RPBE//rev-vdW-DF2 run on the reaction SiH(CH3)3* → Si(CH3)3* + H* on Ir(111) precovered with 2.5 Me-amd per nm², 1.61 nm² cell, Me-amd: N,N'-dimethylacetamidinate (remark: the path may rise further; only an estimate, as no saddle converged) finished: transition-state energy referenced to the vapor-phase reactant = 0.55 eV
optB88-vdW//rev-vdW-DF2 run on reaction Co(tmeda)Cl2* → Co(CH3N(CH3)CH2CHN(CH3)CH3)Cl2* + H* on Si-terminated CoSi2(111) precovered with 16.1 Si per nm², 1.49 nm² cell, tmeda: tetramethylethylenediamine (remark: the same calculation in rev-vdW-DF2 missed its lab check on clean surfaces' barriers; only an estimate, as no saddle converged; a reactant or product has no intact minimum) finished: transition-state energy referenced to the vapor-phase reactant = -1.00 eV
RPBE//rev-vdW-DF2 run on CH₃OH* dissociation to CH₂OH* and H* on the Rh(211) surface with 1.7 preadsorbed EtCp ligands per nm², 1.78 nm² cell (remark: any barrier to entering the layer is left out) finished: transition-state energy referenced to the vapor-phase reactant = 0.71 eV
rev-vdW-DF2 run on Si₃H₈* → SiH₃SiH₂SiH₂* + H* over Si-terminated tetragonal MoSi₂(112) in the presence of 9.7 CO per nm², 1.24 nm² cell (remark: this method missed its lab check on clean surfaces' barriers; the layer has a lower arrangement that the search missed; the surface itself rearranges; counts from the reactant's rearranged layer; the top may be too high, as its layer is in a higher form than the reactant's; may include a further rebuilding of the surface; any barrier to entering the layer is left out; the top lies below the separated reactants or products) finished: transition-state energy referenced to the vapor-phase reactant = 0.22 eV
RPBE//rev-vdW-DF2 run on *MoF₆ → *MoF₅ + *F on CH₃*-precovered Mo(110), 3.6 CH₃* nm⁻², 1.12 nm² cell (remark: any barrier to entering the layer is left out; the saddle is mainly another motion than the bond's breaking; further bonds break past the saddle) finished: transition-state energy referenced to the vapor-phase reactant = -1.18 eV
optB88-vdW//rev-vdW-DF2 run on the reaction Ru(tmm)(CO)3* → Ru(tmm)(CO)2* + CO* on Ru(10-15) precovered with 11.8 H per nm², 1.69 nm² cell, tmm: trimethylenemethane (remark: the same calculation in rev-vdW-DF2 missed its lab check on clean surfaces' barriers; the top lies below the separated reactants or products) finished: transition-state energy referenced to the vapor-phase reactant = -3.10 eV
r2SCAN+rVV10//rev-vdW-DF2 run on SiH₃N(CH₃)₂* → SiH₂N(CH₃)₂* + H* on Si-terminated RhSi(011) (MnP type, b < a < c) with 10.1 F nm⁻² preadsorbed, 1.58 nm² cell (remark: the same calculation in rev-vdW-DF2 missed its lab check on clean surfaces' barriers; the layer has a lower arrangement that the search missed; the surface itself rearranges; counts from the reactant's rearranged layer; may include a further rebuilding of the surface; any barrier to entering the layer is left out) finished: transition-state energy referenced to the vapor-phase reactant = -0.83 eV
rev-vdW-DF2 run on adsorbed SiHCl₃ → adsorbed SiHCl₂ + adsorbed Cl on Co/Si-terminated CoSi(100) bearing 1.3 iPr-amd ligands per nm², 1.56 nm² cell, iPr-amd: N,N'-diisopropylacetamidinate (remark: this method missed its lab check on clean surfaces' barriers; any barrier to entering the layer is left out; the saddle is mainly another motion than the bond's breaking) finished: transition-state energy referenced to the vapor-phase reactant = -0.34 eV
optB88-vdW//rev-vdW-DF2 run on the reaction AlH3(N(CH3)3)* → AlH2(N(CH3)3)* + H* on Al/Sc-terminated Al3Sc(111) precovered with 3.4 N(CH3)2 per nm², 1.16 nm² cell (remark: the same calculation in rev-vdW-DF2 missed its lab check on clean surfaces' barriers; the layer rearranges into a higher form than its reference, and a lower one may exist) finished: transition-state energy referenced to the vapor-phase reactant = -0.46 eV
RPBE//rev-vdW-DF2 run on the reaction Si3H8* → SiH3SiH2SiH2* + H* on Si-terminated C54-TiSi2(111) precovered with 3.7 N(CH3)2 per nm², 1.36 nm² cell (remark: the surface itself rearranges; the layer rearranges into a higher form than its reference, and a lower one may exist; any barrier to entering the layer is left out) finished: transition-state energy referenced to the vapor-phase reactant = 2.07 eV
optB88-vdW//rev-vdW-DF2 run on reaction Al(C2H5)3* → Al(C2H5)2* + C2H5* on Al-terminated γ-TiAl(110) precovered with 3.7 N(CH3)2 per nm², 1.37 nm² cell (remark: the same calculation in rev-vdW-DF2 missed its lab check on clean surfaces' barriers; the barrier may be far too high, as the path may not begin at the reactant's lowest pose; the layer rearranges into a higher form than its reference, and a lower one may exist; getting through the layer probably has a higher barrier) finished: transition-state energy referenced to the vapor-phase reactant = -0.08 eV
optB88-vdW//rev-vdW-DF2 run on H transfer to the surface (SiH₃Cl* → SiH₂Cl* + H*) on the Si-terminated (112) slab of tetragonal WSi₂ with a preadsorbed W layer of 18.5 atoms nm⁻², 1.24 nm² cell (remark: the same calculation in rev-vdW-DF2 missed its lab check on clean surfaces' barriers; the surface itself rearranges; the layer rearranges into a higher form than its reference, and a lower one may exist; the layer is metastable; only an estimate, as no saddle converged; a reactant or product has no intact minimum) finished: transition-state energy referenced to the vapor-phase reactant = -2.61 eV
optB88-vdW//rev-vdW-DF2 run on Al(acac)(CH₃)₂* → Al(acac)(CH₃)* + CH₃* on Pt(111), acac: acetylacetonate (remark: the same calculation in rev-vdW-DF2 missed its lab check) finished: transition-state energy referenced to the vapor-phase reactant = -1.50 eV
RPBE//rev-vdW-DF2 run on the reaction Si3H8* → SiH3SiHSiH3* + H* on Ni/Si-terminated NiSi(111) precovered with 1.9 dmap per nm², 1.54 nm² cell, dmap: 1-dimethylamino-2-propoxide (remark: the layer has a lower arrangement that the search missed; any barrier to entering the layer is left out) finished: transition-state energy referenced to the vapor-phase reactant = 0.83 eV
RPBE//rev-vdW-DF2 run on Al(CH₃)₃* → Al(CH₃)₂* + CH₃* on Al-terminated Al₃Ta(110) with 3.6 N(CH₃)₂ nm⁻² preadsorbed, 1.4 nm² cell (remark: the saddle has no imaginary mode on a rigid slab; the layer rearranges into a higher form than its reference, and a lower one may exist; the barrier may be too low, as DFT didn't follow the whole path; the saddle is mainly another motion than the bond's breaking) finished: transition-state energy referenced to the vapor-phase reactant = 1.81 eV
rev-vdW-DF2 run on Si₃H₈* → SiH₃SiH₂* + SiH₃* on Si-terminated NiSi₂(111) with 7.8 CO nm⁻² preadsorbed, 1.15 nm² cell (remark: this method missed its lab check on clean surfaces' barriers; the layer has a lower arrangement that the search missed; counts from the reactant's rearranged layer; the top may be too high, as its layer is in a higher form than the reactant's; the layer is metastable; only an estimate, as no saddle converged) finished: transition-state energy referenced to the vapor-phase reactant = 0.96 eV, transition-state energy relative to that on the clean surface, both referenced to the gas phase = 0.65 eV
rev-vdW-DF2 run on the reaction HCl* → Cl* + H* on Si-terminated NbSi2(10-12) precovered with 13.7 F per nm², 1.53 nm² cell (remark: this method missed its lab check on clean surfaces' barriers; the surface itself rearranges; the layer rearranges into a higher form than its reference, and a lower one may exist; may include a further rebuilding of the surface; any barrier to entering the layer is left out) finished: transition-state energy referenced to the vapor-phase reactant = 0.12 eV
optB88-vdW//rev-vdW-DF2 run on the reaction SiH2I2* → SiH2I* + I* on Si-terminated TaSi2(10-12) precovered with 6.5 I per nm², 1.53 nm² cell (remark: the same calculation in rev-vdW-DF2 missed its lab check on clean surfaces' barriers; the barrier may be far too high, as the path may not begin at the reactant's lowest pose; the layer rearranges into a higher form than its reference, and a lower one may exist; the search may have missed a lower arrangement of the layer; any barrier to entering the layer is left out) finished: transition-state energy referenced to the vapor-phase reactant = 1.83 eV
RPBE//rev-vdW-DF2 run on dissociation SiH₃Cl* → SiH₃* + Cl* on the mixed Ru/Si-terminated RuSi(110) surface (CsCl structure) precovered with 6.2 CO per nm², 0.97 nm² cell finished: transition-state energy referenced to the vapor-phase reactant = 1.03 eV, transition-state energy relative to that on the clean surface, both referenced to the gas phase = 0.95 eV
RPBE//rev-vdW-DF2 run on reaction Al(C₂H₅)₃* → Al(C₂H₅)₂* + C₂H₅* on Al/Ni-terminated NiAl(110) precovered with 1.2 acac per nm², 1.64 nm² cell, acac: acetylacetonate finished: transition-state energy referenced to the vapor-phase reactant = 0.80 eV
optB88-vdW//rev-vdW-DF2 run on reaction HF* → F* + H* on Si-terminated PtSi(011) (axes b < a < c) precovered with 5.7 F per nm², 1.58 nm² cell (remark: the same calculation in rev-vdW-DF2 missed its lab check on clean surfaces' barriers; the surface itself rearranges; counts from the reactant's rearranged layer; the top may be too high, as its layer is in a higher form than the reactant's) finished: transition-state energy referenced to the vapor-phase reactant = 0.86 eV, transition-state energy relative to that on the clean surface, both referenced to the gas phase = 0.79 eV
RPBE//rev-vdW-DF2 run on SiH₂I₂* → SiHI₂* + H* elementary reaction on Si-terminated IrSi ((011) facet, axes b < a < c) with an F precoverage of 5.1 per nm², 1.57 nm² cell (remark: any barrier to entering the layer is left out; the saddle is mainly another motion than the bond's breaking) finished: transition-state energy referenced to the vapor-phase reactant = 0.59 eV
optB88-vdW//rev-vdW-DF2 run on reaction NiCp(NO)* → Ni(Cp)* + NO* on Ni-terminated δ-Ni2Si(100) (axes b < a < c) precovered with 2.9 N(CH3)2 per nm², 1.05 nm² cell (remark: the same calculation in rev-vdW-DF2 missed its lab check on clean surfaces' barriers; the barrier may be too high, as the path starts above the reactants' lowest state; the layer rearranges into a higher form than its reference, and a lower one may exist) finished: transition-state energy referenced to the vapor-phase reactant = -1.44 eV, transition-state energy relative to that on the clean surface, both referenced to the gas phase = 0.83 eV
RPBE//rev-vdW-DF2 run on Cl loss from RuCl₂(CO)₃* to give RuCl(CO)₃* and Cl* on the Al-terminated (100) facet of RuAl already carrying 13.0 H adatoms per nm², 1.07 nm² cell (remark: the layer rearranges into a higher form than its reference, and a lower one may exist; any barrier to entering the layer is left out) finished: transition-state energy referenced to the vapor-phase reactant = -2.78 eV